Simulation summary

| Crystal | Space group | Theory | Result | measured |
|---|---|---|---|---|
| Ir2Ga intermetallic | Pnma | r2SCANh | density 18.01 g/cm³; energy above competing phases 77 meV/atom | - |
| Mg3Ir intermetallic | P6_3/mmc | BEEF-vdW | density 5.75 g/cm³; states at Fermi level 0.34 per eV per atom | - |
| Cu2Te (copper telluride) | C2/m | r2SCAN+rVV10 | density 7.53 g/cm³; energy above competing phases 12 meV/atom; cohesive energy 3.64 eV/atom; states at Fermi level 0.23 per eV per atom | Cu2Te (hexagonal, P6/mmm): density = 7.27 g/cm³; Cu2Te (phase not stated): cohesive energy = 3.18 eV per atom (heats of formation) |
| V6SiC4 | P6_3/mmc | r2SCAN | density 5.61 g/cm³; energy above competing phases 82 meV/atom; cohesive energy 6.32 eV/atom; states at Fermi level 0.68 per eV per atom | - |